r²SCAN run on bcc Mo Σ19 (116)[1-10] symmetric tilt grain boundary containing Bi, most favorable segregation site, 1 solute per 0.61 nm² finished: solute-to-nearest-Mo distance for the Bi solute = 2.72 Å, net atomic charge of the Bi solute (Bader) = -0.21 e, Voronoi volume V_V of solute Bi = 21.2 Å3